PW91 run on AuNi2Ir [Pmmm, orthorhombic], at 4.5 GPa finished: N(E) within ~0.2 eV of E_F = 1.472 states/eV per atom, average v_F = 2.052 10⁵ m/s, DOS spin polarization near E_F = 1.21 %, largest on-site spin moment = 0.247 μ_B
SCAN run on MoInCsS4 [F-43m, cubic], on the lattice of CsLiMoS4 finished: N(E) within ~0.2 eV of E_F = 0.783 states/eV per atom